Simulation summary

crystal  space group  case  functional  e²qQ/h for ⁶⁹Ga [MHz]  atomic spin population (Voronoi partitioning) [electrons]
wurtzite gallium(III) nitride  P6_3mc  Sc_{Ga}-Zn_{Ga} complex, charge 0, spin 1/2, about Cs symmetry, nucleus: Ga with 4 N at 1.91 to 1.95 Å, 3.82 Å from the atom with the most spin, mean of 2 alike  PBEsol on HSE06 geometries  -6.76  0.000
beta-gallium oxide  -  Tc substitutional on Ga, charge +1, spin 3/2, on the Ga site with 6 O at a mean 2.00 Å, about Cs symmetry, nucleus: Ga with 4 O at 1.82 to 1.86 Å, 3.38 Å from the atom with the most spin, mean of 2 alike, the higher in isotropic coupling's size of 2 such  DD-PBE0 on HSE06 geometries  17.0  0.006